Computed values

Compound & Space group & Functional & Remark & Result \\
\hline
SrCaCu2Zn2 & P-3m1 & r²SCAN & metallic, and in good metals electrons carry most of the heat & bulk over shear modulus 2.81; longitudinal sound speed 3.83 km/s; transverse sound speed 1.88 km/s; mean sound speed 2.11 km/s; Debye temperature 224 K; minimum lattice thermal conductivity 0.54 W/(m K) \\
La$_{6}$Ru$_{2}$IrAu & R3 & r²SCAN & - & states at the Fermi level 0.49 per eV per atom \\
NiSnTe & Pmn21 & r²SCAN & - & shear modulus 45.9 GPa; Young's modulus 117 GPa; Poisson ratio 0.27; density 7.82 g/cm³; hydrostatic bulk modulus 85.7 GPa; universal anisotropy index 0.87 \\
Ba3CeAl2O8 & P-3m1 & r²SCAN & - & nearest neighbours (Al–O) 1.71 Å; nearest neighbours (Ce–O) 2.24 Å; nearest neighbours (Ba–O) 2.37 Å \\
C$_{9}$H$_{3}$N$_{3}$ & C2/c & r²SCAN+rVV10 shifted to the HSE06 gap & - & refractive index at 589 nm (at 30° from c) 1.48; refractive index at 589 nm (along b) 2.10; refractive index at 589 nm (at 58° from a) 2.12 \\
Ba$_{2}$Cu$_{2}$SeSF$_{2}$ & P4mm & r²SCAN & - & mean Bader charge (Ba) 1.57 e; mean Bader charge (Cu) 0.39 e; mean Bader charge (Se) -1.08 e; mean Bader charge (S) -1.15 e; mean Bader charge (F) -0.85 e \\
LaYbO$_{3}$ & Pnma & r²SCAN & - & effective density of valence states at 300 K 4.1e+19 per cm³; distance to the next valence band of its spin 0.09 eV; distance to the valence top of the other spin 0.55 eV \\
Co$_{8}$Rh$_{2}$Pt & C2/m & r²SCAN & - & mean Bader basin volume (Co) 10.6 Å³; mean Bader basin volume (Rh) 15.0 Å³; mean Bader basin volume (Pt) 17.5 Å³ \\